Simulation summary

α-quartz SiO2 in P3_221, Os dopant on a Si site, charge +2, spin 1, about C2 symmetry, nucleus: Os with 4 O at 1.77 to 1.78 Å, part of the defect and with the most spin / HSE06 hybrid DFT (remark: transition-metal guests' couplings missed their lab check; the ground state is unsure; much of the isotropic part may be the PAW potential's error; the PAW potential made test molecules' isotropic parts too large; the orbital term is left out, and may be large; the isotropic part lacks core polarization; in a test radical the isotropic part was over 25% off the all-electron value) / A_iso(¹⁸⁹Os): -316 MHz